DFT results

Crystal; Symmetry; Theory; Remark; Result
Cs2Cd2AsP; P4mm, tetragonal; r2SCAN+rVV10; -; "energy above hull 2 meV/atom; cohesive energy 2.33 eV/atom; density 5.52 g/cm³"
orthorhombic TeF6; -; r2SCAN+rVV10; -; "calculated least direct gap 5.60 eV; calculated band gap with spin-orbit coupling 5.60 eV"
RbAg2CuBr4; Pmn2_1, orthorhombic; r2SCAN+rVV10; -; formation energy -0.75 eV/atom
Re3Ge7; Cmcm; r2SCAN; -; volume 16.1 Å³/atom
Ti4NbNi5Sn5; R3m, rhombohedral; r2SCAN; -; bulk modulus 141 GPa
CsSmZnTe3; Cmcm, orthorhombic; HSE06; 4f levels left out; "calculated least direct gap 2.07 eV; calculated band gap with spin-orbit coupling 1.80 eV; calculated least direct gap with spin-orbit coupling 1.85 eV"
hexagonal antiperovskite Ba3BiN; -; r2SCAN+rVV10; -; "quadrupole coupling size (Bi) 83.9 MHz; highest NQR line (Bi) 14.0 MHz; field gradient Vzz (N) -0.75 ×10²¹ V/m²; field gradient's asymmetry (N) 0.00; quadrupole coupling size (N) 0.370 MHz; highest NQR line (N) 0.278 MHz"
MgHf3N4; Pm-3m, cubic; r2SCAN; -; "interband ε2 (3 eV) 0.46; interband ε2 (5 eV) 5.1"
Ba2TeBr2F; Ibam, orthorhombic; r2SCAN+rVV10; -; "mean Bader charge (Ba) 1.56 e; mean Bader charge (Te) -0.69 e; mean Bader charge (Br) -0.78 e; mean Bader charge (F) -0.86 e"
Sc3NiC4; Immm; r2SCAN; -; "field gradient Vzz (Ni) -4.47 ×10²¹ V/m²; field gradient's asymmetry (Ni) 0.43; quadrupole coupling size (Ni) 17.5 MHz; highest NQR line (Ni) 9.02 MHz; field gradient Vzz (C) -1.25 ×10²¹ V/m²; field gradient's asymmetry (C) 0.38"
MgZrP; P4/nmm; r2SCAN; -; "interband ε2 (0.5 eV) 1.7; interband ε2 (0.75 eV) 1.9; interband ε2 (1 eV) 2.7; interband ε2 (1.25 eV) 3.4; interband ε2 (1.5 eV) 6.6; interband ε2 (2 eV) 7.6"
Na2CoPd2O6; C2/m, monoclinic; r2SCAN+U; -; electron effective mass 2.00 m_e
Ca2N2S; C2/c, monoclinic; r2SCAN shifted to the HSE06 gap; -; "refractive index at 589 nm (at 45° from c) 2.34; refractive index at 589 nm (at 32° from a) 2.52; refractive index at 589 nm (at 3° from b) 4.36"
MgPtZn; Imma; r2SCAN; -; "field gradient Vzz (Mg) 0.60 ×10²¹ V/m²; field gradient's asymmetry (Mg) 0.36; quadrupole coupling size (Mg) 2.87 MHz; highest NQR line (Mg) 0.840 MHz; field gradient Vzz (Zn) -8.93 ×10²¹ V/m²; field gradient's asymmetry (Zn) 0.93"
TlAg(CO3)2; R-3, rhombohedral; r2SCAN; -; "mean Bader charge (Tl) 1.75 e; mean Bader charge (Ag) 0.79 e; mean Bader charge (C) 2.36 e; mean Bader charge (O) -1.21 e"
YRhIn4Ga; P4/mmm, tetragonal; r2SCAN; -; "reflectance (450 nm) 59 %; reflectance (550 nm) 60 %; reflectance (633 nm) 61 %; reflectance (650 nm) 61 %"